Formula; Space group; Method; avg. distance from Ta to its 5 NNs [Å]
Ta3NbO10; Pm; DFT (r2SCAN); 1.927